DFT (LDA) run on rhombohedral Al10TiTa (R-3, #148) finished: electronic density of states near the Fermi level (within about 0.4 eV) = 0.458 states/eV per atom
PBE0 run on trigonal ZnPb5STe5 (P3m1, #156) finished: mean atomic volume = 41 Å³ per atom
DFT-HSE06 run on orthorhombic Ni14PtFe (Amm2, #38) finished: net spin moment = 0.9 μB per atom
WC run on monoclinic HgZnSSe (P2/m, #10) finished: electronic density of states near the Fermi level (within about 0.2 eV) = 0.279 states/eV per atom
DFT-PBEsol run on Fe3Au8 (C2/m), no spin finished: mean atomic volume = 15 Å³ per atom
SCAN+rVV10 run on tetragonal Cu2ScYO2Se2 (P4mm, #99) (remark: doubtful: it includes the strain energy of another functional's geometry) finished: formation energy from the elements = -2.1 eV atom⁻¹
DFT-r2SCAN run on Cu2Au3Ge (Cmmm) finished: formation energy from the elements = 0.1 eV atom⁻¹
PET-MAD-S 1.6 (machine-learned potential) run on MgCl2, two-dimensional (2D) nanosheet, strained +0.5% along both in-plane axes finished: softest optical mode frequency at q = 0 (negative if unstable) = 153.5 cm^-1
PBEsol+D3(BJ) run on orthorhombic Ge2H6O2S (Cmcm, #63) finished: conduction-band effective mass = 0.77 m_e
DFT-r2SCAN run on orthorhombic AlInZnZr (Pmmm, #47) finished: compression modulus = 104 GPa
BEEF-vdW run on rhombohedral Ga2Co4FeMn (R-3m, #166), R-3m ordering, 50% unlike pairs finished: electronic density of states near the Fermi level (within about 0.4 eV) = 0.611 states/eV per atom, degree of spin polarisation around E_F = 12.77 %, max. atomic spin moment m_s = 3.084 Bohr magnetons
AM05 run on monoclinic Zn2Sn4S3Se3 (C2/m, #12), 6 GPa finished: electronic density of states near the Fermi level (within about 0.4 eV) = 0.150 states/eV per atom
DFT-r2SCAN run on rutile-type RuO2, +6.75% shear deformation between [100] and [001] finished: index of refraction at 589 nm = 0.546, index of refraction at 193 nm = 2.004
PET-OMAD-S (machine-learned potential) run on tetragonal Rb2TeCl4Br2 (I4/mmm, #139) (remark: without LO-TO splitting) finished: highest Γ-point phonon frequency = 270 cm^-1
SevenNet-l3i5 (machine-learned potential) run on tetragonal AlBa3O4F (I4/mcm, #140) finished: Voigt–Reuss–Hill shear modulus = 35.33 GPa, Hill Young's modulus E_H = 91.80 GPa, C11 = 104.3 GPa, C12 = 62.83 GPa, C13 = 52.92 GPa, C33 = 144.1 GPa
DFT (LDA) run on delta′-Ti2N (I41/amd) finished: electronic density of states near the Fermi level (within about 0.2 eV) = 0.405 states/eV per atom
DFT-PBEsol run on monoclinic InAl7As7Bi (Cm, #8) finished: formation energy from the elements = -0.3 eV atom⁻¹
DFT-r2SCAN run on Ga2NSb (P3m1) finished: mean atomic volume = 19 Å³ per atom
N12 run on orthorhombic AuIrMnV (Pmmm, #47) (remark: doubtful: it includes the strain energy of another functional's geometry) finished: formation energy from the elements = -0.1 eV atom⁻¹
DFT-r2SCAN run on orthorhombic PtCo5WTi (Pmm2, #25) finished: θ_D from elastic constants = 509.6 K
DFT (LDA) run on rhombohedral Pt7Nb6 (R-3m, #166) (remark: doubtful: it includes the strain energy of another functional's geometry) finished: formation energy from the elements = -0.5 eV atom⁻¹
DFT-HSE06 run on rhombohedral GaNiSi2O6 (R3, #146), R3 ordering, 50% unlike pairs finished: computed band gap = 1.0 eV
DFT (LDA) run on tetragonal ZnCd5Mg2O8 (P4mm, #99) (remark: doubtful: it includes the strain energy of another functional's geometry) finished: formation energy from the elements = -1.5 eV atom⁻¹
DFT-PBEsol run on CaPd6Bi (Cmmm), P4/mmm order finished: electronic density of states near the Fermi level (within about 0.4 eV) = 0.562 states/eV per atom